We ran HSE06 on a Li-for-Al substitution neighboring a Sc-for-Al substitution in aluminum nitride (charge +1, spin 3/2, about Cs symmetry, nucleus: Al with 4 N at 1.87 to 1.89 Å, 3.81 Å from the atom with the most spin, mean of 2 alike) (remark: the isotropic part lacks core polarization) and found that its smallest-magnitude principal component of A(²⁷Al) is -7.92 MHz, its aluminum-27 A-tensor principal value ranked second by magnitude is -8.95 MHz and its principal ²⁷Al hyperfine coupling of largest magnitude is -9.11 MHz.